DFT results

r²SCAN+D3(BJ) gives As4SeS3Br4 in Cm an electron band mass of 0.44 m_0.

LDA (VWN) gives BaPdNiSi in R3m (keeping the BaPdNiGa lattice) a theoretical band gap of 0.00 eV.

MS0 gives BaSrMg4 in F-43m an average volume per atom of 32.9 Å³ per atom.

PET-OMAD-S (machine-learned potential) predicts that TaMoAs2 in Imm2 (under biaxial strain of -2% in the (100) plane) has a strain energy of 9.336 meV per atom and an average in-plane stress (σxx + σyy)/2 (tensile > 0) of -4.719 GPa.